Calculated properties

V on C's site in 4H-SiC (P63mc) (4H polytype, quasi-cubic (k) C site, neutral, 3 unpaired electrons, V relaxed off the site, like an interstitial beside a vacancy, 1e20 defects/cm³) was studied in r2SCAN + T-matrix and Boltzmann transport (remark: this method missed its lab check; leaves out scattering by the defect's spin or reorientation), where its mean phonon-defect scattering rate (2 THz) equals 0.49 ns⁻¹, its mean phonon-defect scattering rate (3 THz) equals 3.1 ns⁻¹, its mean phonon-defect scattering rate (4 THz) equals 15 ns⁻¹, its mean phonon-defect scattering rate (6 THz) equals 210 ns⁻¹, its mean phonon-defect scattering rate (8 THz) equals 240 ns⁻¹ and its mean phonon-defect scattering rate (12 THz) equals 180 ns⁻¹.